Simulation summary

With HSE06 ΔSCF on r²SCAN geometries, we obtain for a Ga atom (neighbours O at 1.83, 1.83, 1.85 and 1.92 Å; nearest metal Zn at 3.02 Å) in amorphous InGaZnO4 of low density (5.24 g/cm³) (defect-free, quenched sample 6) (remark: not checked against measurements; a learned potential made the glass) a Ga 2p core-level binding energy shift relative to the Ga average in the defect-free film of -0.15 eV.